Calculated properties

Ca4Au in Pm-3m by DFT (PBEsol) -> electronic DOS in a window of about ±0.2 eV centered on the Fermi energy 1.033 states/eV per atom
CdCu in P-6m2 by sX-LDA -> electronic DOS in a window of about ±0.2 eV centered on the Fermi energy 0.281 states/eV per atom, Fermi velocity averaged over the Fermi surface 13.61 10⁵ m/s
Hf4O2AsTe in P-6m2 by WC -> electronic DOS in a window of about ±0.2 eV centered on the Fermi energy 0.571 states/eV per atom
CaZnSn in P63mc, P = 0.5 GPa by DFT (PBEsol) -> electronic DOS in a window of about ±0.2 eV centered on the Fermi energy 0.121 states/eV per atom
MnCo2Sn3 in Cmmm, (100)-plane biaxial strain: +1% by DFT (PBEsol) -> electronic DOS in a window of about ±0.2 eV centered on the Fermi energy 0.628 states/eV per atom, spin polarisation in the vicinity of the Fermi level -21.01 %, maximum site-projected spin moment 2.587 μB, E_strain 2.434 meV/atom, mean biaxial stress (tension positive) 2.421 GPa
MgFeF6 in R-3, (0001)-plane biaxial strain: +2.4% by PBEsol+SOC -> electronic DOS in a window of about ±0.2 eV centered on the Fermi energy 0.586 states/eV per atom, maximum site-projected spin moment 3.246 μB, magnitude of the largest atomic orbital magnetic moment 0.003 μB
TiNbZn2 in P4/mmm, uniaxial strain ∥ [100]: -2% by OFR2 -> electronic DOS in a window of about ±0.2 eV centered on the Fermi energy 0.659 states/eV per atom, Fermi velocity averaged over the Fermi surface 3.988 10⁵ m/s, E_strain 2.481 meV/atom, tension-positive uniaxial stress -2.346 GPa
LiPtF6 in R-3 by r2SCAN+D3(BJ)+SOC (remark: doubtful: the average over energy may be far from the value at the Fermi level itself, and can even change the other way) -> electronic DOS in a window of about ±0.2 eV centered on the Fermi energy 0.704 states/eV per atom
TaV2N3 in R32 by DFT (PBEsol) -> electronic DOS in a window of about ±0.2 eV centered on the Fermi energy 0.117 states/eV per atom, shear modulus (VRH average) 254.0 GPa, polycrystalline Young's modulus (Hill) 615.2 GPa, c11 640.8 GPa, c12 216.8 GPa, c13 149.0 GPa
Ti2HfNbC4 in P4mm by hybrid DFT (HSE06) -> electronic DOS in a window of about ±0.2 eV centered on the Fermi energy 0.172 states/eV per atom
W2VC2Si in Amm2 by r2SCAN+SOC -> electronic DOS in a window of about ±0.2 eV centered on the Fermi energy 0.497 states/eV per atom
ScPdAg in Cmcm, lattice parameters set to ScPdZn values by DFT (PBEsol) -> electronic DOS in a window of about ±0.2 eV centered on the Fermi energy 0.584 states/eV per atom, isotropically averaged Drude plasma energy 4.772 eV, direction-averaged ρλ 11.66 10⁻¹⁶ Ω m²
Sc2CuSn in P4/mmm by DFT (LDA) -> electronic DOS in a window of about ±0.2 eV centered on the Fermi energy 0.853 states/eV per atom, Fermi velocity averaged over the Fermi surface 2.531 10⁵ m/s
Mo2PtNi in P4/mmm by r2SCAN+rVV10 (remark: doubtful) -> electronic DOS in a window of about ±0.2 eV centered on the Fermi energy 0.849 states/eV per atom, Fermi velocity averaged over the Fermi surface 3.130 10⁵ m/s
NiBi2 in C2/m, at 1.5 GPa by SG4 -> electronic DOS in a window of about ±0.2 eV centered on the Fermi energy 0.438 states/eV per atom
L12 AgCu3 in Pm-3m by DFT (LDA) (remark: doubtful) -> electronic DOS in a window of about ±0.2 eV centered on the Fermi energy 0.322 states/eV per atom, Fermi velocity averaged over the Fermi surface 8.868 10⁵ m/s
HfPd2 in Immm, on the lattice of TaPd2 by DFT (LDA) -> electronic DOS in a window of about ±0.2 eV centered on the Fermi energy 0.543 states/eV per atom, Fermi velocity averaged over the Fermi surface 4.741 10⁵ m/s
TiPt3 in I4/mmm by hybrid DFT (HSE06) -> electronic DOS in a window of about ±0.2 eV centered on the Fermi energy 0.370 states/eV per atom, Fermi velocity averaged over the Fermi surface 5.070 10⁵ m/s
HfZr3CN3 in Pm-3m by HSE03 -> electronic DOS in a window of about ±0.2 eV centered on the Fermi energy 0.245 states/eV per atom, shear modulus (VRH average) 185.9 GPa, polycrystalline Young's modulus (Hill) 452.9 GPa, c11 558.2 GPa, c12 122.6 GPa, c44 167.2 GPa
ScAu5 in F-43m by DFT (LDA) -> electronic DOS in a window of about ±0.2 eV centered on the Fermi energy 0.529 states/eV per atom
CrGa2S4 in P-3m1, -0.75% biaxial strain in the (0001) plane by r2SCAN+rVV10 -> electronic DOS in a window of about ±0.2 eV centered on the Fermi energy 0.514 states/eV per atom, spin polarisation in the vicinity of the Fermi level 77.12 %, maximum site-projected spin moment 3.483 μB, E_strain 0.918 meV/atom, mean biaxial stress (tension positive) -0.989 GPa
TiNbWAl in P4mm by DFT (PBEsol) -> electronic DOS in a window of about ±0.2 eV centered on the Fermi energy 0.562 states/eV per atom, Fermi velocity averaged over the Fermi surface 2.760 10⁵ m/s, shear modulus (VRH average) 76.00 GPa, polycrystalline Young's modulus (Hill) 198.5 GPa, c11 273.6 GPa, c12 136.2 GPa
Ba2AgCu in R3m, (11-20)-plane biaxial strain: -2% by r2SCAN+rVV10+SOC -> electronic DOS in a window of about ±0.2 eV centered on the Fermi energy 0.685 states/eV per atom, Fermi velocity averaged over the Fermi surface 3.641 10⁵ m/s, E_strain 3.112 meV/atom, mean biaxial stress (tension positive) -0.666 GPa
Sr2CuRuFe2Si4 in C222 by hybrid DFT (HSE06) -> electronic DOS in a window of about ±0.2 eV centered on the Fermi energy 0.315 states/eV per atom, spin polarisation in the vicinity of the Fermi level -6.51 %, maximum site-projected spin moment 3.200 μB